First-principles data

crystal & system & method & remark & length of the shortest nitrogen–carbon bond [angstrom] & largest bond length d(N–C) [angstrom] & bond distance R(N–Hf) [angstrom] & height above the topmost non-hydrogen atom of the adsorbate-free surface [angstrom] \\
\hline
α-cristobalite SiO$_{2}$(101) surface with 4.9 single silanol groups per nm² & N atom (in C8H22HfN3; bonded to 2 C and Hf; one of 2 alike) of the adsorbed product of the step O-Hf(NEt2)3* + NH3 → O-Hf(NH2)(NEt2)2* + HNEt2 (earlier: Hf(NEt2)4 binds at O-H and loses NEt2 as HNEt2), 0.61 nm⁻² coverage & r2SCAN+rVV10 & the product may have lower forms & 1.45 & 1.47 & 2.01 & 2.6 \\